Simulation summary

SbInSe2Te (space group Cm, no. 8), using the SbGaSe2Te cell parameters; r2SCAN+D3(BJ); average nearest-neighbor distance 2.747 Å; ⟨dNN⟩ (In site, 5-fold coordination) 2.780 Å
full-Heusler NbFe2Al, under biaxial strain of +2% in the (110) plane, other dimensions fixed; DFT-HSE06; average nearest-neighbor distance 2.548 Å; shortest Nb nearest-neighbour distance 2.549 Å; longest Nb–neighbour distance in the first coordination sphere 2.581 Å
chalcopyrite cadmium germanium arsenide, uniaxially strained by +3% along [110], zero transverse strain; DFT-r2SCAN; average nearest-neighbor distance 2.510 Å; shortest As nearest-neighbour distance 2.459 Å; longest As–neighbour distance in the first coordination sphere 2.695 Å
ZrNiAl-type LaPdSn, uniaxially strained by +4.5% along [11-20], zero transverse strain; DFT-r2SCAN; average nearest-neighbor distance 2.983 Å; shortest La nearest-neighbour distance 3.150 Å; longest La–neighbour distance in the first coordination sphere 3.562 Å
ScTiZr6Cu4 (space group I4mm, no. 107), under biaxial strain of +2.4% in the (001) plane, other dimensions fixed; DFT-r2SCAN; average nearest-neighbor distance 2.857 Å; shortest Sc nearest-neighbour distance 2.756 Å; longest Sc–neighbour distance in the first coordination sphere 2.756 Å
SrGdO4 (space group Cm, no. 8), using the SrLaO4 cell parameters; DFT-PBEsol; average nearest-neighbor distance 1.952 Å; ⟨dNN⟩ (Gd site, 8-fold coordination) 2.512 Å
W2Ru3Ag3 (space group Amm2), on the lattice of W2Ru3Ir3; DFT-r2SCAN; average nearest-neighbor distance 2.609 Å; ⟨dNN⟩ (Ag site, 12-fold coordination) 2.731 Å
ordered Sn0.2Si0.8 (space group C2/m, no. 12), using the GeSi4 cell parameters; DFT-r2SCAN; average nearest-neighbor distance 2.321 Å; ⟨dNN⟩ (Sn site, 4-fold coordination) 2.499 Å
ruthenium diselenide (space group Pnnm, no. 58); DFT-HSE06; average nearest-neighbor distance 2.449 Å; unit-cell edge length a 4.832 Å; b-axis lattice constant 5.941 Å; length of lattice vector c 3.758 Å; ⟨dNN⟩ (Se site, 4-fold coordination) 2.462 Å
Sn7S3Se4 (space group R3m, no. 160), using the Pb7S3Se4 cell parameters; DFT-PBEsol (remark: doubtful); average nearest-neighbor distance 2.990 Å
Ni4InSb (space group C2/m), on the lattice of Ni4AgSb; DFT-r2SCAN; average nearest-neighbor distance 2.578 Å; ⟨dNN⟩ (In site, 12-fold coordination) 2.654 Å
MgZn3Se4 (space group Pm), on the lattice of MgZn3S4; DFT-r2SCAN; average nearest-neighbor distance 2.349 Å; ⟨dNN⟩ (Se site, 4-fold coordination) 2.365 Å
La3CoSn (space group Pm-3m, no. 221), under biaxial strain of +1.6% in the (111) plane, other dimensions fixed; DFT-r2SCAN; average nearest-neighbor distance 2.887 Å; shortest La nearest-neighbour distance 2.670 Å; longest La–neighbour distance in the first coordination sphere 2.670 Å
MoN (space group P63/mmc), +1.5% uniaxial strain along [0001], other dimensions held; DFT-r2SCAN; average nearest-neighbor distance 2.168 Å; shortest Mo nearest-neighbour distance 2.147 Å; longest Mo–neighbour distance in the first coordination sphere 2.231 Å
Zn3Mg2STe4 (space group R3m, no. 160), using the Cd3Mg2STe4 cell parameters; DFT-HSE06; average nearest-neighbor distance 2.700 Å; ⟨dNN⟩ (Zn site, 4-fold coordination) 2.743 Å
K2NiF4-type strontium orthotitanate, [110], [001] shear strain component = +3.6%; DFT-r2SCAN; average nearest-neighbor distance 2.109 Å; shortest Sr nearest-neighbour distance 2.480 Å; longest Sr–neighbour distance in the first coordination sphere 2.776 Å
Ni2PtMn (space group P4/mmm), on the lattice of Ni2PtPd; DFT-r2SCAN; average nearest-neighbor distance 2.610 Å; ⟨dNN⟩ (Mn site, 12-fold coordination) 2.643 Å
Rb2Li2CaZnSe4 (space group C222, no. 21), [010], [001] shear strain component = +1.12%; DFT-r2SCAN; average nearest-neighbor distance 2.768 Å; shortest Se nearest-neighbour distance 2.497 Å; longest Se–neighbour distance in the first coordination sphere 2.777 Å
Cs2MgI2Cl2 (space group I4/mmm, no. 139), uniaxially strained by -2.25% along [100], zero transverse strain; DFT-r2SCAN; average nearest-neighbor distance 2.972 Å; shortest Cl nearest-neighbour distance 2.598 Å; longest Cl–neighbour distance in the first coordination sphere 2.658 Å
Ba2CuNiO4 (space group C2/m), -3% biaxial strain in the (001) plane, other dimensions held; DFT-HSE06; average nearest-neighbor distance 2.066 Å; shortest Cu nearest-neighbour distance 1.939 Å; longest Cu–neighbour distance in the first coordination sphere 1.939 Å
PdAl2F6 (space group Fm-3m, no. 225); DFT-r2SCAN; average nearest-neighbor distance 2.150 Å
Hf2Al (space group I4/mcm, no. 140), using the Hf2Si cell parameters; DFT-r2SCAN; average nearest-neighbor distance 2.733 Å; ⟨dNN⟩ (Al site, 10-fold coordination) 2.763 Å
ScInZr2C4 (space group Cmmm, no. 65), using the ScInZr2N4 cell parameters; DFT-r2SCAN; average nearest-neighbor distance 2.262 Å; ⟨dNN⟩ (C site, 6-fold coordination) 2.294 Å
WTi2Ru5 (space group Fmm2, no. 42), using the WMo2Ru5 cell parameters; DFT-r2SCAN; average nearest-neighbor distance 2.581 Å; ⟨dNN⟩ (Ti site, 12-fold coordination) 2.741 Å